Formula; System; Theory; Remark; Initial-state ΔBE(O 1s) vs. the O mean in the defect-free film [eV]; O 1s binding energy shift without final-state effects, relative to the same atom in the absence of the defect [eV]
a-InGaZnO4; "O atom (bonded to 1 In, 1 Ga and 1 Zn; 2.78 Å from the defect) at interstitial H (charge -1; as a hydroxyl; nearest metals Ga at 2.2 Å, Ga at 2.5 Å, Ga at 2.7 Å, Zn at 2.8 Å and In at 3.0 Å)"; DFT-r2SCAN; "not checked against measurements; a learned potential made the glass; metals trap two of the electrons, and in HSE06 such forms are almost never as stable as charge +1; includes a lasting rearrangement of the glass; without the cell's charged background, about 0.2 eV higher per unit of positive charge; with the core hole its sign may differ"; -0.92; -0.53